Computed values

Formula	Symmetry	Case	Method	Remark	Result
NiAl	Pm-3m	in tension along [221], other stresses relaxed	DFT-r2SCAN	past the first instability in r2SCAN	ΔV/V0 at 10% tensile strain 5.6 %; ΔV/V0 at 12.5% tensile strain 7.0 %; ΔV/V0 at 15% tensile strain 8.3 %; ΔV/V0 at 17.5% tensile strain 9.6 %; ΔV/V0 at 20% tensile strain 10.7 %; ΔV/V0 at 22.5% tensile strain 11.9 %
bare Pd(100) surface	-	recoil ejection of Pd from the surface, outward impulse perpendicular to the surface on the uppermost Pd atom with 8 Pd–Pd bonds to the slab, recoil energy 5.426 eV, 0 K cell of area 1.21 nm², single simulation	r2SCAN molecular dynamics	-	PE gain (t = 172.54 fs) 4.65 eV; PE gain (t = 220.54 fs) 4.78 eV
reactant complex of the gas-phase protolysis MoO2(acac)2 + HN(CH3)2 → MoO2(N(CH3)2)(acac) + Hacac	-	singlet; Hacac: acetylacetone (enol), acac: acetylacetonate	ωB97X-D3(BJ)	-	distance between the H and O atoms that become bonded in the reaction 1.84 Å; bond order (Mayer) of the H–O bond formed on going from reactants to products 0.09
polar orthorhombic (Pca21) Hf0.5Zr0.5O2 with Ho on 12.5% of the cation sites and compensating vacancies on 3.12% of the O sites	-	stress-free, one quasi-random Hf14Zr14Ho4O62 cell	r2SCAN+rVV10	-	mass density ρ 8.236 g cm⁻³; effective infrared-active mode frequency 286 cm⁻¹
C	Fd-3m	S on C's site next to S on C's site, charge +1, spin 1/2, about C2h symmetry, nucleus: C with 4 C at 1.51 to 1.56 Å, 2.56 Å from the atom with the most spin, mean of 4 alike	r2SCAN on HSE06 geometries	-	Voronoi spin population of the atom 0.013 electrons
amorphous In-Ga-Zn oxide (In:Ga:Zn = 2:3:1)	-	O atom (neighbours Ga at 2.04 Å (which has 5 O), In at 2.13 Å (5 O), Ga at 2.17 Å (5 O), In at 2.18 Å (5 O)), defect-free, quenched sample 6, rearranged to a lower form, 1 eV broadening, energy scale calibrated to ZnO's measured peak	LAK with a full core hole on r2SCAN geometries	such values missed their lab check; a learned potential made the glass	X-ray absorption onset E_onset at the O K edge (0.25 Mb criterion) 531.88 eV; O K-edge XAS centroid (528–548 eV) 538.63 eV; photon energy of the 1st of 2 absorption maxima at the oxygen K edge 533.3 eV; energy position of oxygen K-edge XANES peak 2 of 2 538.7 eV
α-cristobalite SiO2(101) surface with 4.9 single silanol groups per nm²	-	O atom (in C2H6ClO3Si; bonded to O and C; accepting an H bond from O) of the adsorbed product of the step O-SiMe2Cl* + O3 → O-SiMeCl(OOOMe)* (earlier: SiMe2Cl2 binds at O-H and loses Cl as HCl), 0.61 nm⁻² coverage	r2SCAN on r2SCAN+rVV10 geometries	the product may have lower forms; less sure, as electrons probably drifted into a level that the hole pulls down	Bader charge of O with the core hole (hole charge included) -0.32 e; adsorbate's uptake of Bader electrons in response to core ionisation (overstates the charge transfer) 0.08
bixbyite indium oxide	Ia-3	point defect F(i), M_tot = 2 μ_B at q = +1, M_tot = 1 μ_B at q = 0	DD-r2SCAN	the same atoms are lower as another defect; the host itself traps this carrier about as well	trap level Et − Ev (+1/0) 0.71 eV; trap depth Ec − Et (+1/0) 2.81 eV
aluminum nitride	-	point defect Pt(i), neutral point defects, number density 1·10²⁰ cm⁻³	HSE06 (partly with r2SCAN force constants) + T-matrix and Boltzmann transport	the same calculation in r2SCAN missed its lab check	mode-averaged phonon-defect scattering rate at ν = 2 THz 27 ns⁻¹; mode-averaged phonon-defect scattering rate at ν = 3 THz 140 ns⁻¹; mode-averaged phonon-defect scattering rate at ν = 4 THz 200 ns⁻¹; mode-averaged phonon-defect scattering rate at ν = 6 THz 160 ns⁻¹; mode-averaged phonon-defect scattering rate at ν = 8 THz 170 ns⁻¹; mode-averaged phonon-defect scattering rate at ν = 12 THz 200 ns⁻¹
OH/NH-terminated β-Si3N4(0001) (6.0 and 6.0 nm⁻², respectively)	-	reaction O-H* + InMe3 → O-InMe2* + CH4 (first ligand exchange), lateral cell size 1.50 nm²	transition-state theory on HSE06-D3(BJ)//r2SCAN+rVV10 with a CCSD(T) cluster correction	r2SCAN+rVV10 missed its lab check on barriers	log_10 r for barrier crossing from the gas phase (r in s⁻¹ per unoccupied site, p = 1 Torr, T = 100 °C) 2.6; log_10 r for barrier crossing from the gas phase (r in s⁻¹ per unoccupied site, p = 1 Torr, T = 200 °C) 2.3; log_10 r for barrier crossing from the gas phase (r in s⁻¹ per unoccupied site, p = 1 Torr, T = 300 °C) 2.1; log_10 r for barrier crossing from the gas phase (r in s⁻¹ per unoccupied site, p = 1 Torr, T = 400 °C) 2.0; log10 of the first-order rate constant in s⁻¹ for barrier crossing from the adsorbed state at 100 °C 3.9; log10 of the first-order rate constant in s⁻¹ for barrier crossing from the adsorbed state at 200 °C 5.9
amorphous Ga-Zn mixed oxide with a molar Ga-to-Zn ratio of 1:5	-	O atom (bonded to 1 Ga and 2 Zn; to 1 Ga and 3 Zn without the defect; 3.53 Å from the defect) at an O vacancy (charge 0; the missing O was bonded to 4 Zn; nearest metals Zn at 1.5 Å, Zn at 1.7 Å, Zn at 2.4 Å, Zn at 2.9 Å and Zn at 3.0 Å)	DFT-r2SCAN	such values missed their lab check; a learned potential made the glass; includes a lasting rearrangement of the glass	oxygen-17 quadrupolar coupling C_Q 4.71 MHz; EFG tensor asymmetry 0.53
amorphous In-Ga-Zn oxide (In:Ga:Zn = 4:1:1)	-	In atom (bonded to 6 O; 2.67 Å from the defect) at two interstitial H from a split H2 (charge 0; as one H on metal and a hydroxyl; the metals nearest to either H are In at 1.8 Å, In at 2.6 Å, In at 2.6 Å, In at 2.6 Å and In at 2.7 Å)	LAK on r2SCAN geometries	such values missed their lab check, which had only other elements; a learned potential made the glass	nuclear quadrupole interaction constant C_Q(¹¹⁵In) -163 MHz
wurtzite GaN	P63mc	La on Ga's site, charge +1, 1 unpaired electron	DFT-r2SCAN	rough, as its electronic state depends on the k-points; sensitive to a small gap between the defect's levels	smallest eigenvalue of the on-site force-constant matrix of La 14.8 eV/Å²; on-site force constant of La along the intermediate principal axis 14.9 eV/Å²; on-site IFC of La (stiffest axis) 17.3 eV/Å²
silicon	-	Al(Si)-Se(Si) pair, charge 0, spin 1/2, about C3v symmetry, nucleus: Si with 4 Si at 2.36 Å, 3.7 Å from the atom with the most spin, mean of 6 alike	DFT-HSE06	probably depends on the cell's size; the isotropic part lacks core polarization	smallest-magnitude principal value of the ²⁹Si hyperfine tensor -15.2 MHz; ²⁹Si A-tensor principal component of second-largest magnitude -16.2 MHz; ²⁹Si principal hyperfine coupling constant of largest magnitude -18.2 MHz
hydrogenated amorphous silicon carbide (a-SiC:H, 42 at.% H, Si40C44H60 cell)	-	reaction Si-C + CH3OH → Si-OCH3 + H-C of one molecule with one Si-C bond, one 1.89 Å bond taken as a low-product site, its attacked Si bound to 4 C and its leaving C bound to 1 H and 3 Si at 84°, 113° and 116° to the bond	rev-vdW-DF2 on r2SCAN+rVV10 geometries	barely checked against measurements; the glass is a bond-switching model; probably about 0.2 eV too low, to judge by coupled cluster on molecules	barrier height ΔE‡ relative to the infinitely separated molecule and glass 1.72 eV; reaction barrier measured from the molecule's most stable state beside the bond 1.61 eV
RuF5* → RuF4* + F* on Ru/Si-terminated RuSi(110) (CsCl-type) with 14.4 Si per nm² already adsorbed	-	lateral cell area: 0.97 nm²	r2SCAN+rVV10//rev-vdW-DF2	the same calculation in rev-vdW-DF2 missed its lab check on clean surfaces' barriers; no saddle was found on the path; further bonds break past the saddle	top of the proposed energy profile, with the gas-phase reactant as the zero of energy -5.37 eV